First-principles data

HSE06 run on wurtzite AlN with 16.7% Ga and 16.7% Lu on the cation sublattice, cell and ions relaxed to zero stress, one Al32Ga8Lu8N48 SQS cell, single ferroelectric domain (remark: not checked against measurements) finished: elastic stiffness C11 = 324 GPa, elastic stiffness C12 = 139 GPa, elastic stiffness C13 = 119 GPa, elastic stiffness C33 = 292 GPa, elastic stiffness C44 = 98 GPa
PBEsol run on bixbyite In2O3 (Ia-3), K on In's site, S6-symmetric In site, charge -2 (remark: rough, as an atom is too loosely held to be harmonic) finished: longitudinal force constant Φ_L(K–O) for the 6 O atoms nearest to K = 2.5 eV/Å²
r2SCAN on HSE06 geometries run on diamond cubic Si, Ga_Si–Al_Si complex, charge -1, spin 1/2, about C3v symmetry, nucleus: Si with 4 Si at 2.35 to 2.36 Å, 7.85 Å from the atom with the most spin, mean of 3 alike finished: Voronoi spin population of the atom = 0.010 electrons
rev-vdW-DF2//r2SCAN+rVV10 run on rearranged form of fluorinated rutile TiO2(110), with terminal F and bridging F, after replacing 5.2 O per nm² by 2 F each, reaction O(surface) + F2(g) → 2 F(surface) + 1/2 O2(g), 1.15 nm² cell (remark: not checked against measurements; a rebuilt layer, which a real surface needn't reach; sensitive to the slab's thickness) finished: integral reaction energy at this coverage, averaged from zero coverage = -3.84 eV